First-principles data

formula & symmetry & system & theory & result \\
\hline
CoFe & Pm-3m & in tension along [110], other stresses relaxed & PBEsol & magnetic moment per 2-atom cell at 0% tensile strain 4.46 Bohr magnetons; magnetic moment per 2-atom cell at 1% tensile strain 4.47 Bohr magnetons; magnetic moment per 2-atom cell at 2.5% tensile strain 4.47 Bohr magnetons; magnetic moment per 2-atom cell at 5% tensile strain 4.47 Bohr magnetons; magnetic moment per 2-atom cell at 7.5% tensile strain 4.46 Bohr magnetons; magnetic moment per 2-atom cell at 10% tensile strain 4.46 Bohr magnetons \\
Cu & Fm$\bar{3}$m, cubic & ordered alloy formed by replacing 1 out of every 16 Cu atoms with Mn, Cu$_{15}$Mn, no net charge, symmetry Im-3m, stretched along [110], other stresses zero & r²SCAN & magnetic moment per 16-atom cell at 7.5% tensile strain 4.35 Bohr magnetons; magnetic moment per 16-atom cell at 8.1% tensile strain 4.36 Bohr magnetons; magnetic moment per 16-atom cell at 8.8% tensile strain 4.36 Bohr magnetons; magnetic moment per 16-atom cell at 10% tensile strain 4.36 Bohr magnetons \\